Calculated properties

crystal & space group & system & method & result \\
\hline
ZrSeTe & P21/m & - & r²SCAN+D3(BJ) & volume 28.7 Å³ per atom \\
HfSnS2Te2 & Imma & +1.2% biaxial strain in the (001) plane & r²SCAN & first-shell Te bond distance (max.) 2.922 Å; (001) out-of-plane strain -1.230 % \\